Calculated properties

Within MACE-MPA-0 (machine-learned potential), Nb4Mo3Ir (Pmmm) is found to have a bulk elastic modulus of 250 GPa. Within HSE06 hybrid DFT, BaSe2Te (Cc) (remark: doubtful: it relaxed to a cell whose proportions differ from the given one's by over 8%) is found to have a bulk elastic modulus of 18 GPa.